Relaxed structures from a DFT study of B on Si's site at the Si core of the 90° Shockley partial in SiC (F-43m)

They can include metastable forms and reference structures, such as a clean host or a free molecule. Learned potentials proposed many of the starting structures, and made any amorphous part.

The defect in the dipole's cell (BC288Si287, charge +1), relaxed in r2SCAN:
576
Lattice="15.0888 -15.1411 0.0158 16.9147 15.1411 -0.0209 0 0 12.3218" pbc="T T T"
C 8.44 -7.881 0.012
Si 15.608 -7.251 0.005
C 15.639 -5.358 0.009
C 20.927 -5.386 0.009
Si 22.7 -4.788 0.026
Si 6.595 -4.706 0.004
Si 17.429 -4.736 0.007
C 22.751 -2.903 0.026
C 27.845 -2.912 0.005
C 17.531 -2.846 0.007
C 14.261 -0.3 0
C 16.282 2.216 0.005
C 27.274 2.162 0
C 11.101 2.377 0.021
Si 18.086 2.844 -0.001
Si 12.85 2.923 0.02
C 18.157 4.734 0.003
C 23.551 4.68 0.026
C 12.88 4.781 0.015
Si 25.353 5.331 0.001
Si 9.361 5.391 -0.004
Si 14.642 5.391 0.009
Si 19.953 5.352 0.004
C 9.347 7.242 0.002
C 14.641 7.264 0.009
C 19.966 7.251 0
Si 11.109 7.86 0.025
Si 16.404 7.894 0
Si 21.754 7.881 0.002
C 11.082 9.72 0.05
C 16.364 9.78 -0.006
C 21.727 9.786 -0.01
Si 12.828 10.361 0.006
Si 18.127 10.411 -0.012
Si 10.922 0.547 0.134
Si 23.547 2.754 0.064
Si 24.521 -2.322 0.17
C 25.056 -0.498 0.603
Si 8.835 0.525 1.237
C 26.592 -0.489 1.311
C 13.063 -12.929 1.536
Si 14.826 -12.291 1.537
C 14.745 -10.4 1.541
C 20.044 -10.372 1.523
Si 11.132 -9.795 1.546
Si 16.514 -9.771 1.539
C 11.125 -7.873 1.542
C 16.493 -7.883 1.543
C 21.782 -7.884 1.54
Si 18.265 -7.257 1.542
Si 12.923 -7.237 1.544
C 18.29 -5.374 1.546
C 7.545 -5.3 1.542
C 12.949 -5.327 1.543
Si 20.066 -4.757 1.549
Si 9.359 -4.662 1.511
Si 14.76 -4.719 1.547
C 20.144 -2.873 1.544
C 3.826 -2.816 1.543
C 14.855 -2.823 1.549
C 9.402 -2.732 1.458
Si 16.682 -2.203 1.543
Si 11.322 -2.139 1.53
C 22.168 -0.385 1.491
C 16.916 -0.316 1.532
Si 3.499 0.342 1.534
Si 18.753 0.31 1.502
Si 30.184 0.317 1.496
C 3.278 2.226 1.515
C 18.96 2.198 1.533
C 8.469 2.331 1.492
Si 26.274 2.729 1.547
Si 20.797 2.802 1.535
Si 4.998 2.902 1.504
Si 10.22 2.966 1.549
C 15.501 4.742 1.548
C 20.848 4.707 1.542
C 26.247 4.669 1.535
Si 6.707 5.403 1.512
Si 17.281 5.371 1.544
C 22.666 7.25 1.545
C 17.292 7.261 1.541
Si 19.072 7.89 1.538
C 13.715 9.756 1.549
C 19.04 9.787 1.531
Si 15.463 10.401 1.534
Si 20.819 10.427 1.529
C 15.372 12.286 1.518
Si 17.111 12.933 1.512
C 16.907 14.825 1.492
Si 23.551 -7.292 1.555
Si 7.542 -7.235 1.555
C 23.544 -5.446 1.562
Si 25.292 -4.834 1.628
Si 21.921 -2.276 1.556
Si 26.964 -2.325 1.552
Si 5.608 -2.151 1.552
C 5.359 -0.26 1.566
C 11.745 -0.286 1.587
Si 13.492 0.341 1.57
C 13.658 2.228 1.555
Si 15.435 2.857 1.551
C 10.231 4.807 1.551
Si 22.656 5.325 1.565
Si 12 5.394 1.555
C 11.993 7.252 1.562
Si 13.752 7.881 1.55
C 25.262 -2.991 1.715
C 24.387 2.107 1.655
Si 23.918 0.232 1.869
C 9.107 -0.279 2.919
Si 8.592 -2.106 3.031
C 29.286 -0.331 2.998
Si 0.828 0.325 3.049
Si 21.336 0.266 3.02
Si 27.406 0.269 2.956
Si 7.584 2.96 3.028
C 7.588 4.808 3.05
Si 14.465 12.921 3.049
C 15.725 -12.924 3.076
Si 17.474 -12.286 3.078
C 12.054 -10.412 3.084
C 17.404 -10.403 3.079
Si 13.837 -9.772 3.082
Si 19.158 -9.764 3.077
C 8.441 -7.883 3.092
C 13.819 -7.871 3.085
C 19.137 -7.893 3.083
Si 15.607 -7.25 3.085
Si 20.899 -7.276 3.084
Si 10.232 -7.224 3.083
C 15.635 -5.358 3.088
C 20.904 -5.42 3.089
C 10.247 -5.294 3.075
Si 22.67 -4.848 3.096
Si 12.068 -4.688 3.093
Si 17.426 -4.737 3.087
Si 6.647 -4.644 3.086
C 22.674 -3.022 3.092
C 27.848 -2.898 3.099
C 12.144 -2.786 3.108
C 17.521 -2.848 3.086
C 6.643 -2.672 3.079
Si 2.863 -2.201 3.072
Si 14.006 -2.182 3.101
Si 19.317 -2.227 3.082
C 2.629 -0.309 3.053
C 14.273 -0.299 3.127
C 19.535 -0.338 3.061
Si 16.091 0.328 3.096
Si 10.87 0.356 3.123
C 11.026 2.242 3.077
C 16.286 2.214 3.087
C 21.659 2.153 3.097
C 27.251 2.168 3.059
C 5.834 2.352 3.055
Si 18.09 2.84 3.078
Si 29.04 2.826 3.053
Si 12.8 2.864 3.09
C 12.853 4.741 3.092
C 18.161 4.734 3.081
C 23.548 4.68 3.126
Si 25.354 5.328 3.083
Si 9.35 5.407 3.086
Si 14.625 5.369 3.088
Si 19.959 5.355 3.082
C 14.631 7.248 3.087
C 9.343 7.256 3.09
C 19.977 7.262 3.077
Si 11.111 7.854 3.107
Si 16.398 7.885 3.081
Si 21.77 7.9 3.081
C 11.091 9.704 3.132
C 16.359 9.772 3.074
C 21.759 9.826 3.069
Si 12.827 10.364 3.094
Si 18.122 10.406 3.068
C 18.024 12.296 3.054
Si 6.024 0.501 3.18
Si 23.536 2.756 3.184
Si 24.354 -2.347 3.268
C 23.841 -0.514 3.733
Si 8.106 0.521 4.251
C 22.3 -0.505 4.406
C 26.736 -0.377 4.542
C 13.046 -12.933 4.614
Si 14.817 -12.296 4.618
C 14.74 -10.403 4.623
C 20.039 -10.37 4.628
Si 11.151 -9.772 4.627
Si 16.511 -9.774 4.623
C 11.135 -7.858 4.626
C 16.49 -7.886 4.626
C 21.782 -7.882 4.627
Si 18.262 -7.261 4.626
Si 23.551 -7.284 4.646
Si 7.541 -7.236 4.632
Si 12.929 -7.232 4.629
C 18.285 -5.381 4.628
C 23.545 -5.431 4.65
C 7.543 -5.304 4.626
C 12.955 -5.327 4.635
Si 20.059 -4.772 4.628
Si 9.352 -4.657 4.627
Si 14.764 -4.72 4.632
C 20.13 -2.897 4.625
C 3.8 -2.838 4.608
C 14.863 -2.829 4.639
C 9.386 -2.728 4.632
Si 21.903 -2.332 4.614
Si 26.959 -2.269 4.629
Si 5.564 -2.154 4.604
Si 16.684 -2.204 4.631
C 5.155 -0.29 4.625
C 16.919 -0.318 4.633
Si 3.414 0.331 4.614
Si 18.733 0.313 4.609
Si 30.156 0.314 4.559
C 3.263 2.225 4.607
C 13.636 2.227 4.635
C 18.949 2.202 4.621
C 8.447 2.325 4.553
Si 20.777 2.816 4.622
Si 26.344 2.809 4.633
Si 4.986 2.905 4.608
Si 10.2 2.904 4.612
Si 15.426 2.85 4.626
C 15.495 4.736 4.627
C 20.841 4.716 4.626
C 26.283 4.714 4.618
C 10.223 4.767 4.619
Si 22.649 5.336 4.646
Si 6.705 5.402 4.601
Si 11.988 5.376 4.633
Si 17.277 5.365 4.622
C 11.989 7.239 4.643
C 17.288 7.255 4.62
C 22.663 7.255 4.626
Si 13.748 7.871 4.629
Si 19.068 7.883 4.617
C 13.714 9.744 4.627
C 19.032 9.777 4.608
Si 15.459 10.398 4.612
Si 20.808 10.415 4.605
C 15.366 12.288 4.595
Si 17.105 12.932 4.589
C 16.891 14.826 4.564
Si 25.301 -4.824 4.686
C 25.277 -2.973 4.74
Si 11.273 -2.139 4.675
Si 13.416 0.35 4.672
C 24.562 2.142 4.738
C 11.549 -0.257 4.751
Si 24.989 0.26 4.951
C 7.805 -0.269 5.937
Si 21.511 0.256 6.049
C 6.511 -2.813 6.146
Si 8.295 -2.118 6.092
C 19.627 -0.342 6.106
C 29.366 -0.336 6.117
Si 0.808 0.321 6.146
Si 6.032 0.344 6.116
Si 27.57 0.266 6.076
C 5.89 2.24 6.126
C 21.692 2.154 6.138
Si 29.049 2.835 6.148
Si 7.602 2.934 6.104
C 7.588 4.786 6.134
C 21.723 9.781 6.148
Si 18.119 10.403 6.146
C 18.019 12.293 6.132
Si 14.469 12.91 6.137
C 15.72 -12.926 6.161
Si 17.472 -12.289 6.163
C 12.057 -10.407 6.167
C 17.404 -10.402 6.165
Si 13.839 -9.771 6.166
Si 19.16 -9.758 6.167
C 8.441 -7.88 6.173
C 13.821 -7.873 6.167
C 19.144 -7.882 6.169
Si 15.608 -7.251 6.168
Si 20.911 -7.262 6.169
Si 10.233 -7.225 6.169
C 15.639 -5.359 6.171
C 20.928 -5.388 6.173
C 10.253 -5.298 6.166
Si 22.7 -4.789 6.187
Si 6.591 -4.705 6.16
Si 12.07 -4.684 6.184
Si 17.429 -4.737 6.169
C 22.751 -2.904 6.187
C 27.844 -2.914 6.165
C 12.152 -2.776 6.21
C 17.53 -2.846 6.168
Si 2.857 -2.207 6.15
Si 14.008 -2.186 6.185
Si 19.332 -2.225 6.157
C 2.608 -0.316 6.16
C 14.255 -0.303 6.196
Si 16.077 0.328 6.169
C 16.278 2.213 6.166
C 27.274 2.161 6.161
C 11.066 2.334 6.169
Si 18.083 2.841 6.159
Si 23.547 2.754 6.224
Si 12.824 2.9 6.171
C 18.154 4.731 6.163
C 23.551 4.68 6.186
C 12.867 4.764 6.173
Si 19.951 5.35 6.165
Si 25.354 5.331 6.161
Si 9.355 5.38 6.161
Si 14.631 5.38 6.167
C 9.345 7.235 6.167
C 19.964 7.248 6.16
C 14.634 7.255 6.168
Si 11.106 7.855 6.184
Si 16.398 7.887 6.16
Si 21.752 7.879 6.162
C 11.081 9.717 6.21
C 16.357 9.773 6.153
Si 12.826 10.359 6.166
Si 24.521 -2.323 6.331
Si 10.873 0.506 6.388
C 25.057 -0.499 6.764
Si 8.712 0.501 7.369
C 26.592 -0.491 7.472
C 8.482 2.335 7.627
C 13.061 -12.931 7.701
Si 14.823 -12.293 7.702
C 14.744 -10.402 7.705
C 20.052 -10.4 7.7
Si 11.132 -9.797 7.709
Si 16.512 -9.772 7.704
C 11.126 -7.874 7.707
C 16.493 -7.885 7.706
C 21.783 -7.897 7.708
Si 18.265 -7.257 7.708
Si 23.551 -7.298 7.717
Si 7.541 -7.238 7.712
Si 12.926 -7.243 7.709
C 23.543 -5.45 7.724
C 18.291 -5.374 7.709
C 7.534 -5.305 7.701
C 12.956 -5.337 7.716
Si 20.066 -4.758 7.711
Si 14.765 -4.724 7.713
Si 9.34 -4.629 7.686
C 20.146 -2.874 7.705
C 3.79 -2.841 7.694
C 14.866 -2.829 7.72
C 9.34 -2.65 7.662
Si 21.922 -2.276 7.717
Si 26.964 -2.327 7.713
Si 5.559 -2.2 7.686
Si 16.689 -2.205 7.708
C 22.169 -0.385 7.651
C 5.296 -0.309 7.686
C 16.927 -0.318 7.695
Si 3.469 0.326 7.688
Si 18.758 0.309 7.663
Si 30.178 0.315 7.664
C 3.287 2.215 7.684
C 13.657 2.237 7.713
C 18.961 2.196 7.692
Si 26.273 2.729 7.709
Si 20.798 2.8 7.695
Si 5.023 2.864 7.67
Si 10.235 2.929 7.706
Si 15.435 2.858 7.706
C 15.498 4.741 7.707
C 20.847 4.704 7.702
C 26.246 4.669 7.696
C 10.236 4.782 7.717
Si 22.655 5.322 7.725
Si 6.712 5.385 7.68
Si 11.997 5.389 7.712
Si 17.278 5.368 7.703
C 11.991 7.248 7.721
C 22.663 7.244 7.705
C 17.286 7.256 7.701
Si 13.749 7.878 7.71
Si 19.065 7.881 7.698
C 13.712 9.753 7.709
C 19.026 9.775 7.689
Si 15.46 10.397 7.694
Si 20.8 10.405 7.685
C 15.368 12.282 7.679
Si 17.106 12.929 7.674
C 16.895 14.822 7.667
Si 25.291 -4.836 7.788
Si 11.29 -2.084 7.759
Si 13.476 0.358 7.755
C 24.387 2.107 7.815
C 25.262 -2.993 7.876
C 11.667 -0.196 7.929
Si 23.919 0.231 8.029
C 8.095 -0.235 9.065
Si 27.404 0.268 9.12
C 15.732 -12.927 9.239
Si 17.484 -12.292 9.239
C 12.053 -10.415 9.245
C 17.406 -10.409 9.242
Si 13.837 -9.777 9.244
Si 19.162 -9.775 9.239
C 13.821 -7.879 9.246
C 19.138 -7.901 9.245
Si 15.608 -7.254 9.246
Si 20.9 -7.282 9.246
Si 10.229 -7.221 9.242
C 15.641 -5.363 9.249
C 10.242 -5.282 9.232
Si 6.6 -4.7 9.241
Si 17.429 -4.738 9.248
C 6.535 -2.792 9.228
C 17.529 -2.849 9.247
Si 2.86 -2.211 9.234
Si 19.322 -2.227 9.242
Si 8.339 -2.127 9.189
C 2.643 -0.318 9.226
C 19.542 -0.338 9.221
C 29.283 -0.333 9.164
Si 0.834 0.322 9.219
Si 21.339 0.266 9.181
Si 6.13 0.369 9.187
C 5.923 2.239 9.21
C 11.074 2.177 9.244
C 16.288 2.215 9.245
C 27.249 2.167 9.221
Si 18.091 2.839 9.238
Si 29.038 2.824 9.215
Si 7.636 2.921 9.174
Si 12.825 2.888 9.244
C 18.159 4.731 9.241
C 7.602 4.774 9.222
Si 19.955 5.348 9.242
Si 25.353 5.327 9.243
Si 9.359 5.397 9.243
Si 14.631 5.375 9.247
C 9.344 7.247 9.25
C 19.966 7.249 9.238
C 14.631 7.252 9.248
Si 16.397 7.885 9.241
Si 21.755 7.88 9.241
C 16.356 9.771 9.235
C 21.728 9.788 9.227
Si 18.118 10.402 9.228
C 18.021 12.293 9.216
Si 14.465 12.92 9.211
C 8.439 -7.883 9.252
C 20.904 -5.424 9.25
Si 22.669 -4.849 9.257
Si 12.068 -4.689 9.253
C 22.674 -3.023 9.253
C 27.848 -2.9 9.261
C 12.147 -2.788 9.271
Si 14.012 -2.184 9.263
C 14.289 -0.297 9.285
Si 16.106 0.328 9.254
B 11.264 0.578 9.292
C 21.66 2.153 9.258
Si 23.536 2.755 9.345
C 23.547 4.679 9.287
C 12.857 4.754 9.252
Si 11.111 7.852 9.267
C 11.09 9.702 9.292
Si 12.826 10.363 9.255
Si 24.354 -2.348 9.429
C 23.842 -0.514 9.893
C 22.302 -0.505 10.567
C 9.328 -2.684 10.747
C 26.734 -0.378 10.704
C 5.316 -0.296 10.74
C 11.43 -0.173 10.725
Si 30.159 0.313 10.722
Si 8.52 0.501 10.669
C 8.508 2.306 10.743
C 16.9 14.825 10.73
C 13.048 -12.934 10.775
Si 14.819 -12.298 10.777
C 14.74 -10.406 10.783
C 20.056 -10.398 10.775
Si 11.15 -9.774 10.785
Si 16.511 -9.776 10.781
C 11.136 -7.862 10.78
C 16.49 -7.888 10.786
C 21.785 -7.891 10.786
Si 18.262 -7.261 10.783
Si 23.552 -7.285 10.803
Si 7.538 -7.241 10.794
Si 12.931 -7.238 10.785
C 18.286 -5.381 10.788
C 23.545 -5.432 10.809
C 7.531 -5.311 10.784
C 12.961 -5.338 10.784
Si 20.06 -4.771 10.788
Si 25.301 -4.824 10.847
Si 14.769 -4.725 10.788
Si 9.336 -4.646 10.77
C 20.132 -2.897 10.786
C 3.8 -2.838 10.775
C 14.874 -2.834 10.792
Si 21.904 -2.332 10.775
Si 26.958 -2.269 10.791
Si 5.568 -2.193 10.769
Si 16.692 -2.205 10.788
Si 11.235 -2.098 10.768
C 16.932 -0.318 10.789
Si 3.493 0.329 10.75
Si 18.741 0.313 10.769
Si 13.447 0.388 10.8
C 3.296 2.218 10.757
C 18.95 2.202 10.782
C 13.652 2.251 10.793
Si 20.778 2.815 10.783
Si 26.343 2.809 10.794
Si 5.03 2.867 10.753
Si 10.272 2.917 10.773
Si 15.441 2.862 10.786
C 15.501 4.745 10.787
C 20.84 4.715 10.788
C 26.281 4.714 10.778
C 10.239 4.77 10.775
Si 22.648 5.334 10.808
Si 6.714 5.391 10.759
Si 12.002 5.388 10.796
Si 17.282 5.368 10.782
C 11.993 7.246 10.804
C 17.289 7.257 10.781
C 22.66 7.25 10.787
Si 13.753 7.877 10.791
Si 19.068 7.882 10.778
C 13.717 9.748 10.789
C 19.03 9.777 10.77
Si 15.462 10.401 10.774
Si 20.805 10.407 10.767
C 15.37 12.29 10.758
Si 17.11 12.932 10.754
C 25.277 -2.973 10.901
C 24.561 2.142 10.9
Si 24.989 0.26 11.112
C 7.876 -0.29 12.194
Si 21.511 0.256 12.212
Si 27.57 0.267 12.236
C 15.73 -12.925 12.314
Si 17.482 -12.29 12.312
C 12.057 -10.407 12.326
C 17.408 -10.403 12.318
Si 13.839 -9.771 12.326
Si 19.162 -9.758 12.311
C 13.821 -7.873 12.327
C 19.145 -7.882 12.32
Si 20.911 -7.259 12.325
Si 10.234 -7.229 12.319
C 10.254 -5.305 12.301
Si 12.07 -4.687 12.312
C 6.524 -2.809 12.317
C 12.151 -2.775 12.297
Si 2.879 -2.202 12.319
Si 8.316 -2.158 12.278
Si 14.008 -2.185 12.32
Si 19.332 -2.224 12.319
C 2.674 -0.309 12.304
C 19.627 -0.341 12.269
C 29.366 -0.335 12.277
Si 0.839 0.324 12.296
Si 16.085 0.331 12.314
Si 6.092 0.364 12.299
C 5.91 2.247 12.293
C 21.691 2.154 12.3
Si 29.05 2.835 12.308
Si 7.618 2.939 12.291
C 7.598 4.785 12.294
C 18.034 12.303 12.298
Si 14.471 12.912 12.298
